When an O atom (bonded to 2 Ga and 1 Zn at 1.84 to 1.98 Å) in amorphous gallium zinc oxide with an atomic Ga:Zn ratio of 1:1 (quenched, defect-free, sample ID 2) is calculated with r2SCAN with semicore states (remark: such values missed their lab check; a learned potential made the glass), the ¹⁷O C_Q is 4.51 MHz. We ran LC-ωPBE-D3(BJ)/SMD//B3LYP-D4 on the aqueous cleavage of the Si-N bond of Si(OH)F2-NHSiH3 (a cluster model of silicon nitride) by F⁻ (3 further explicit waters, etchant at 1 mol/L, an alternative to the lowest path found, associative path) (remark: this method missed its lab check; ωB97M-V's Si-N barriers are far below those from measured etch rates) and found that its overall free-energy barrier ΔG‡ (25 °C, largest climb from the reactants or any earlier minimum) is 63.0 kJ/mol. We ran ωB97M-V//ωB97X-D3(BJ) on gas-phase SiH$_3$OO fragmenting into SiH$_3$O and atomic oxygen (parent molecule: silylperoxyl radical) (remark: not checked against measurements) and found that its dissociation energy at 0 K is 2.69 eV. We ran HSE06 on a Ga atom (bonded to 4 As at 2.44 to 2.51 Å; 2.3 Å into the GaAs from the interface) in a stack of Al$_2$O$_3$ film on the As-terminated GaAs(001) substrate (remark: one small model of the interface) and found that its ground-state intrinsic atomic orbital charge q$_{IAO}$ of Ga is 0.08 e. When Fe on Ti's site in anatase TiO2 (I41/amd) (charge +2, spin 2, about Cs symmetry, nucleus: Fe with 6 O at 1.78 to 1.90 Å, part of the defect and with the most spin) is calculated with PBEsol on HSE06 geometries (remark: transition-metal guests' couplings missed their lab check; a lower, rearranged state exists; the orbital term is left out, and may be large), the ⁵⁷Fe Fermi contact coupling is -10.8 MHz and the ⁵⁷Fe dipolar hyperfine parameter A$_{dip}$ (A∥ = A$_{iso}$ + 2A_dip) is 0.23 MHz. When an O atom (bonded to 1 Ga at 1.86 Å and 2 In at 2.15 to 2.34 Å; 2.8 Å from the defect's centre; 1.6 Å into the amorphous InGaZnO4 from the interface) at an O vacancy with added H (charge +1; 0.4 Å into the amorphous SiO2 from the interface) in a stack of amorphous SiO2 on amorphous InGaZnO4 is calculated with PBEsol ΔSCF on HSE06 geometries (remark: atoms' shifts narrowly missed their lab check; one small model of the interface), the O 1s core-level shift (CLS) referenced to the same atom in the defect-free cell is 0.46 eV, the initial-state contribution to the O 1s core-level shift relative to the same atom without the defect is 0.67 eV and the final-state relaxation contribution to the O 1s BE shift vs. the same atom with no defect is -0.21 eV. When Zn-Ta co-doped wurtzite AlN with 4.17% Zn and 2.08% Ta on the cation sites (σ = 0, Al$_{45}$Zn$_2$TaN$_{48}$ SQS (one configuration), homogeneous P reversal, wurtzite → h-BN-like → inverted wurtzite) is calculated with r2SCAN+rVV10, the average displacement of the anions with respect to the cations is 1.178 angstrom and the anion effective charge Z$_{eff}$ averaged over its displacement is -2.97 e. We ran r2SCAN+rVV10 on orthorhombic Pca2_1 ZrO$_2$ with La and Ti on 6.25% and 3.12% of the cation sites and compensating V_O on 1.56% of the O sites (σ = 0, one Zr$_{29}$La$_2$TiO$_{63}$ SQS supercell, coherent polarization reversal with polar/spacer layer exchange) and found that its average volume per cation in the transition-state structure is 34.48 Å³ and its calculated energy band gap (at the transition state) is 3.61 eV. We ran rev-vdW-DF2//r2SCAN+rVV10 on the reaction Hf* + 4 F* + 2 SiCl4(g) → Hf vacancy + HfF2Cl2(g) + 2 SiFCl3(g) at a top Hf atom (originally bonded to 6 F) on glassy HfF$_4$ (1.39 nm^2 surface supercell) (remark: r2SCAN+rVV10 missed its lab check on which materials etch; one site of one small amorphous model) and found that its overall reaction energy, normalised to the number of atoms removed is 1.69 eV. We ran LDA on rock salt Al0.67Sc0.33N with Si on 18.8% of the cation sites and compensating vacancies on 6.25% of the cation sites (stress-free, one quasi-random Al20Sc16Si9N48 cell) (remark: not checked against measurements) and found that its a lattice parameter is 4.154 angstrom. We ran B2GP-PLYP-D3(BJ)//ωB97X-D3(BJ) on gaseous TeO (name: tellurium monoxide) and found that its AEA is 1.52 eV. When the reaction C3H9OSi* + H* → C3H10OSi at a full inhibitor layer of (dimethylamino)trimethylsilane (bound by SiMe3(NMe2) + H* → SiC3H9* + C2H7N; 2.0 per nm²) on β-Si$_3$N$_4$(0001) with 6.0 OH/nm² and 6.0 NH/nm² (simulation cell cross-section 1.50 nm²) is calculated with transition-state theory on HSE06-D3(BJ)//r2SCAN+rVV10 (remark: r2SCAN+rVV10 missed its lab check on layers' densities and losses; no saddle was found; the product isn't quite the equation's; the slab has a lower form), the log10(net TOF / s⁻¹) at 150 °C, without competing reactions is -33.0, the log10(net TOF / s⁻¹) at 250 °C, without competing reactions is -23.0, the log10(net TOF / s⁻¹) at 350 °C, without competing reactions is -16.3 and the log10(net TOF / s⁻¹) at 450 °C, without competing reactions is -11.4. When CsCl-type RuSi is calculated with PBEsol (remark: not checked against measurements), the squared Drude plasma energy is 32.8 eV². When Sn adatom on free-standing graphene with a F-passivated six-atom pore (one ring missing), one F on each of the 6 rim atoms is calculated with HSE06+rVV10 on r2SCAN+rVV10 geometries (remark: not checked against measurements; a trap on the path costs more to leave; the highest hop lies on one face, not in the crossing), the energy barrier for passing through the monolayer from the landing site is 0.81 eV. We ran PW6B95-D3(BJ)//ωB97X-D3(BJ) on an intermediate of the gas-phase abstraction NiCl2 + SiH3 → NiCl + SiH3Cl (doublet, with both the old and the new bonds) (remark: not checked against measurements) and found that its H − H(separated reactants) at 298 K is -196.3 kJ/mol. When the reaction Hf(OtBu)4 → Hf(OtBu)3* + OtBu* (Hf(OtBu)4 = tetrakis(tert-butoxo)hafnium) at a full inhibitor layer of butylphosphonic acid (bound by BuPO3H2 → PC4H10O3* + ½ H2; 5.7 per nm²), less one molecule per cell, on clean Ru(0001) surface (1.57 nm² supercell, gas pressure 10 Pa) is calculated with transition-state theory on r2SCAN+rVV10 (remark: not checked against measurements; a surface atom is drawn up, over an unknown barrier; from a constrained structure, not a true saddle; the reference layer relaxed to a lower form; with estimated vibrations), the lg(A/s⁻¹) for the forward reaction of the adsorbed reactant, T = 250 °C is 11.8 and the base-10 logarithm of the unimolecular rate constant from the adsorbed state in s⁻¹ at 250 °C is -61.3. We ran HSE06 on r2SCAN geometries on a Ga atom (bonded to 5 O; 3.84 Å from the defect) at interstitial H (charge -1; as a hydroxyl; nearest metals Zn at 2.2 Å, Ga at 2.3 Å, Zn at 2.5 Å, Zn at 2.6 Å and Zn at 2.7 Å) in amorphous gallium zinc oxide with an atomic Ga:Zn ratio of 1:5 (remark: such values missed their lab check; a learned potential made the glass; metals trap two of the electrons, and in HSE06 such forms are almost never as stable as charge +1; includes a lasting rearrangement of the glass) and found that its ⁷¹Ga quadrupole coupling C_Q (eQV_zz/h) is 5.6 MHz. When a Si antisite on the Ni site in Ni$_2$Si (Pnma) (Ni (4c), 1NN: Si, 2.29 Å) is calculated with r2SCAN + defect scattering theory (remark: not checked against measurements), the direction-averaged residual resistivity per atomic percent in the dilute limit is 20.5 μΩ cm per at.%, the dilute-limit defect resistivity per at.% for current along a is 16.8 μΩ cm per at.%, the Δρ$_0$,b/c in the dilute limit is 21.7 μΩ cm per at.% and the specific residual resistivity along the c axis (dilute limit) is 23.1 μΩ cm per at.%. We ran r2SCAN on Fe migration by the vacancy mechanism in hexagonal La2O3 (P-3m1) (path: the lowest for long-range travel within one plane, on La's site, paired with a vacancy of La, charge -3) (remark: a rival form or path lies close; the supercell may bias an open shell's anisotropy; not checked against measurements) and found that its lowest principal value of the elastic dipole difference, saddle point minus orientation-averaged ground state (positive = expansive) is -3.7 eV, its middle eigenvalue of ΔP = P$_{saddle}$ − ⟨P$_{ground}$ state⟩, with ⟨ ⟩ the average over orientations (positive for lattice expansion) is 2.1 eV and its highest principal value of the activation elastic dipole tensor (saddle point minus orientation-averaged ground state, positive for expansion) is 10.5 eV. When the reaction NH2(g) + H* → NH3(g) (abstraction by a radical) at a surface Si atom on H-covered 4H-SiC(11-20) (1.07 nm² cell) is calculated with ωB97M-V//r2SCAN+rVV10 (remark: not checked against measurements), the ΔE$_{ads}$ before reaction (negative if bound) is -0.17 eV, the E(separated products) − E(separated reactants) is -0.82 eV, the energy change from separated reactants to products still adsorbed on the surface is -1.03 eV and the desorption energy of the gaseous product is 0.22 eV. When the reaction HfCpCl3 → Hf(C5H5)Cl2* + Cl* (HfCpCl3 = trichloro(cyclopentadienyl)hafnium) on hydroxylated m-ZrO$_2$($\bar{1}$11) with 4.5 × 10¹⁴ bridging OH/cm² (simulation cell cross-section 1.33 nm²) is calculated with HSE06-D3(BJ)//r2SCAN+rVV10 (remark: not checked against measurements), the adsorbed-product state energy with respect to the isolated reactants is -3.55 eV. We ran ωB97M-V/SMD//B3LYP-D4 on the oxidation of the Ge–Ge bond in the germanium cluster model GeF$_3$–GeH$_3$ by peracetic acid in aqueous solution (3 extra explicit H2O, [etchant] = 1 M, multistep oxidation pathway) (remark: this method missed its lab check) and found that its E$_{elec}$(RC) rel. to isolated reactants is -29.6 kJ/mol, its electronic energy of the first transition state relative to the separated reactants (Ge-O forms, Ge-Ge breaks and H transfer) is -18.8 kJ/mol, its electronic energy of the first intermediate relative to the separated reactants (with the bond broken and nothing in its place) is -48.0 kJ/mol, its relative electronic energy of TS2 (H transfer, separated reactants as zero) is -44.8 kJ/mol, its electronic energy of the second intermediate relative to the separated reactants (with the bond broken and nothing in its place) is -45.2 kJ/mol and its electronic energy of the third intermediate relative to the separated reactants (with the bond broken and nothing in its place) is -59.9 kJ/mol. When an In atom (bonded to 5 O; to 6 O without the defect; 2.53 Å from the defect) at interstitial H (charge -1; as a hydroxyl; nearest metals In at 2.5 Å, In at 2.8 Å, In at 2.8 Å, Ga at 2.8 Å and Zn at 2.9 Å) in amorphous In-Ga-Zn oxide (In:Ga:Zn = 10:1:1) is calculated with r2SCAN (remark: such values missed their lab check, which had only other elements; a learned potential made the glass; it may ionize in a larger cell; metals trap two of the electrons, and in HSE06 such forms are almost never as stable as charge +1; includes a lasting rearrangement of the glass; the sign means little, as η is near 1), the QCC C_Q for In-115 is -278 MHz and the EFG asymmetry parameter η is 0.99. When the initial uptake of MoO2Br2 after the inhibitor bis(dimethylamino)dimethylsilane (100 Pa; a layer with a one-molecule gap in each cell wherever it stays) on bare (100) face of TiN vs. amorphous SiO$_2$ with 4.1 OH per nm² (p$_{precursor}$ = 10 Pa) is calculated with transition-state theory on r2SCAN+rVV10 (no better than guessing on published processes) (remark: this method missed its lab check on sticking probabilities; first steps on ideal surfaces, not a film's selectivity; one patch of a glass that a learned potential made; the slab has a lower form; this approach missed its lab check on selectivity), the orders of magnitude in uptake-rate ratio, TiN(100) over SiO$_2$, at 250 °C is 4.4. We ran r2SCAN on an In atom (bonded to 6 O; 3.69 Å from the defect) at an O vacancy holding one H (charge -1; as H on metal; the missing O was bonded to 2 In and 2 Zn; nearest metals Zn at 1.9 Å, Zn at 2.0 Å, In at 2.2 Å, In at 2.4 Å and Zn at 3.3 Å) in amorphous indium zinc oxide with an atomic In:Zn ratio of 1:2 (remark: not checked against measurements; a learned potential made the glass; it may ionize in a larger cell; metals trap two of the electrons, and in HSE06 such forms are almost never as stable as charge +1; without the cell's charged background, about 0.2 eV higher per unit of positive charge; with the core hole its sign may differ) and found that its initial-state In 1s core-level binding energy shift relative to the In average in the defect-free film is 0.06 eV and its initial-state chemical shift of the In 1s XPS binding energy from the same atom's defect-free value is 0.12 eV. We ran PBE0-D3(BJ) on the gas-phase reaction SnMe3(OH) → SnMe3 + OH (remark: not checked against measurements) and found that its BDE_298 is 385.3 kJ/mol and its ΔrS(298 K, 1 bar) is 138 J/(mol K). We ran PBEsol on the 1/2⟨110⟩ pure edge dislocation in Pd (Fm$\bar{3}$m) (dislocation with b = 1/2⟨110⟩ lying along ⟨112⟩ in the (111) slip plane, periodic dipole model, 24 Å between cores) (remark: not checked against measurements) and found that its line energy of the dislocation, sum of core energy and elastic strain energy is 0.735 eV/Å, its elastic energy prefactor Kb²/(4π) of the dislocation line is 0.354 eV/Å and its volume change per unit length of dislocation is 3.2 Å³/Å. We ran r2SCAN ΔSCF on r2SCAN+rVV10 geometries on an F atom (bonded to W; one of 2 alike) of intact adsorbed WF6 on pristine MgO (100) facet (areal coverage of 0.71 per square nanometer) (remark: not checked against measurements; a bond of the surface opens; less sure, as electrons probably drifted into a level that the hole pulls down) and found that its F 1s XPS chemical shift referenced to the F atom bonded to W in the free WF$_6$ molecule is -3.67 eV and its F 1s final-state shift (screening part only) vs. W-bonded F in WF$_6$(g) is -1.51 eV. We ran DLPNO-CCSD(T)/CBS//B3LYP-D4 plus ωB97M-V/SMD solvation with no outer waters on [Zn(H$_2$O)$_6$]^2+ + N$_2$H$_4$ <=> [Zn(N$_2$H$_4$)(H$_2$O)$_5$]^2+ + H$_2$O (aqueous) (ligand, in any protonation state: hydrazine) (remark: the same calculation in ωB97M-V/SMD missed its lab check; the method's mean absolute error on like measurements is 9.5 log units) and found that its log10 of the complex formation constant at 25 °C is 3.6. When an O atom (bonded to 2 Ga; to 2 Ga and 1 Zn without the defect; 2.39 Å from the defect) at interstitial H (charge +1; as a hydroxyl; nearest metals Zn at 2.5 Å, In at 2.7 Å, Ga at 3.2 Å, Ga at 3.4 Å and Zn at 3.5 Å) in low-density a-InGaZnO$_4$ model with ρ = 5.24 g·cm⁻³ is calculated with r2SCAN (remark: not checked against measurements; a learned potential made the glass; without the cell's charged background, about 0.2 eV higher per unit of positive charge; with the core hole its sign may differ), the initial-state O 1s core-level binding energy shift relative to the O average in the defect-free film is -0.17 eV and the initial-state chemical shift of the O 1s XPS binding energy from the same atom's defect-free value is -0.19 eV. When P63mc 4H-SiC with 6.25% Sb occupancy of the Si sublattice (3.0×10²¹ cm⁻³) (r2SCAN cell dimensions of the dopant-free crystal, periodic neutral dopants, k site 4-fold coordinated by C, local point group 3m, spin-orbit effects excluded) is calculated with r2SCAN (remark: the same calculation in HSE06 missed its lab check; another form is close in energy, and other methods may prefer it; the Fermi level is uncertain), the E$_F$ − E$_{VBM}$ is 3.020 eV. We ran r2SCAN on an In atom (bonded to 6 O at 2.07 to 2.45 Å) in non-crystalline In–Ga–Zn oxide with [In]:[Ga]:[Zn] = 2:1:1 (quenched, defect-free, sample ID 6) (remark: such values missed their lab check, which had only other elements; a learned potential made the glass; the sign means little, as η is near 1) and found that its QCC C_Q for In-115 is 205 MHz and its EFG asymmetry parameter η is 0.91.